{"compound": "ordered Zr0.5Ti0.5N", "space_group": "R-3m, no. 166", "method": "PBE", "electronic density of states near the Fermi level (within about 0.2 eV) [states/eV per atom]": 0.406, "average Fermi velocity [10⁵ m/s]": 6.610, "ΔE relative to P2/m [meV atom⁻¹]": -6.36}
{"compound": "As1 Ga1 In4 Sb4", "space_group": "R3m, no. 160", "method": "TPSS", "electronic density of states near the Fermi level (within about 0.2 eV) [states/eV per atom]": 0.036}
{"compound": "Co2 Hf1 Si2", "space_group": "I4/mmm, no. 139", "method": "r2SCAN", "electronic density of states near the Fermi level (within about 0.2 eV) [states/eV per atom]": 0.424}
{"compound": "Se5 Ta1 V1", "space_group": "I4mm, no. 107", "method": "TPSS", "electronic density of states near the Fermi level (within about 0.2 eV) [states/eV per atom]": 0.650}
{"compound": "TaNbN2", "space_group": "P-6m2", "system": "+3.6% biaxial strain in the (10-10) plane, other dimensions held", "method": "revTPSS", "electronic density of states near the Fermi level (within about 0.2 eV) [states/eV per atom]": 0.188, "average Fermi velocity [10⁵ m/s]": 3.941}
{"compound": "Bi1 Fe1 Sb1 Te4", "system": "two-dimensional structure", "method": "MS2", "electronic density of states near the Fermi level (within about 0.2 eV) [states/eV per atom]": 0.667, "spin polarization near the Fermi level [%]": -32.23, "largest local spin magnetic moment μ_spin [Bohr magnetons]": 3.046}
{"compound": "Pd1 Sb2 Sn1", "space_group": "R3m, no. 160", "system": "+2.25% shear deformation between [11-20] and [1-100]", "method": "PBEsol", "electronic density of states near the Fermi level (within about 0.2 eV) [states/eV per atom]": 0.408, "average Fermi velocity [10⁵ m/s]": 7.039, "strain energy [meV atom⁻¹]": 0.413, "shear stress component [GPa]": 0.205}
{"compound": "Fe3 La1 Pb2", "space_group": "P6/mmm, no. 191", "system": "pressure: 3 GPa", "method": "optB88-vdW", "electronic density of states near the Fermi level (within about 0.2 eV) [states/eV per atom]": 0.917, "spin polarization near the Fermi level [%]": -17.16, "largest local spin magnetic moment μ_spin [Bohr magnetons]": 2.292}
{"compound": "O3 Ru1 Sb1", "space_group": "R3c, no. 161", "method": "PBE", "electronic density of states near the Fermi level (within about 0.2 eV) [states/eV per atom]": 0.462}
{"compound": "Al7 Cu1", "space_group": "Cmmm, no. 65", "method": "PBEsol", "remark": "doubtful: the k-mesh, or the interpolation on it, may be too coarse", "electronic density of states near the Fermi level (within about 0.2 eV) [states/eV per atom]": 0.362}
{"compound": "MnNiH4", "space_group": "Cmmm", "method": "PBE", "electronic density of states near the Fermi level (within about 0.2 eV) [states/eV per atom]": 0.216, "spin polarization near the Fermi level [%]": -16.03, "largest local spin magnetic moment μ_spin [Bohr magnetons]": 3.185}
{"compound": "N1 Nb1 Ta1", "space_group": "P4/nmm, no. 129", "system": "under uniaxial strain of +1.6% in the [110] direction", "method": "PBEsol", "electronic density of states near the Fermi level (within about 0.2 eV) [states/eV per atom]": 0.522, "strain energy [meV atom⁻¹]": 3.718, "stress along the uniaxial loading direction (positive for tension) [GPa]": 5.897}
{"compound": "La3Tl", "space_group": "Pm-3m", "system": "+1.5% biaxial strain in the (001) plane", "method": "PBE", "electronic density of states near the Fermi level (within about 0.2 eV) [states/eV per atom]": 1.290}
{"compound": "ordered Sn0.5Ge0.5", "space_group": "F222, no. 22", "method": "r2SCAN", "electronic density of states near the Fermi level (within about 0.2 eV) [states/eV per atom]": 0.412}
{"compound": "O2 Se1 V2", "space_group": "I4_1md, no. 109", "system": "pressure: 4.5 GPa", "method": "r2SCAN", "electronic density of states near the Fermi level (within about 0.2 eV) [states/eV per atom]": 0.611, "spin polarization near the Fermi level [%]": 66.24, "largest local spin magnetic moment μ_spin [Bohr magnetons]": 1.567}
{"compound": "As1 Ba1 Ni1 O6 Sr1", "space_group": "F-43m, no. 216", "method": "LAK", "remark": "doubtful", "electronic density of states near the Fermi level (within about 0.2 eV) [states/eV per atom]": 0.150}